Computed values

We ran HSE06 on r2SCAN geometries on an O atom (bonded to 1 In, 1 Ga and 1 Zn; 2.65 Å from the defect) at interstitial H (charge -1; as H on metal; nearest metals In at 1.8 Å, Ga at 2.5 Å, Zn at 2.7 Å, In at 3.0 Å and Ga at 3.1 Å) in amorphous In-Ga-Zn oxide (In:Ga:Zn = 3:2:1) (remark: such values missed their lab check; a learned potential made the glass; usually not the lowest form at this charge) and found that its ¹⁷O C_Q is 5.54 MHz.